At the PBEsol level, the band of the antisymmetric deformation of CH3 bonded to N (the higher in wavenumber of 2 such; 3 modes per cell) at the reacting site after the step Si-H* + Hf(NEtMe)4 → Si-Hf(NEtMe)3* + HNEtMe on Si(111), with one H on each top Si atom (1.2 nm² cell) (remark: the product may have lower forms) shows an intensity-weighted band center in the harmonic approximation of 1432 cm-1.
At the HSE06 at r2SCAN's lattice level, C_Si–Sn_Si in α-quartz SiO2 (charge 0, C1 symmetry, local vibrational mode: the 2nd highest of 5, in a phonon gap) (remark: its lab check passed, but had no case like this; the structure may be metastable in r2SCAN) shows a harmonic wavenumber of 1051 cm-1.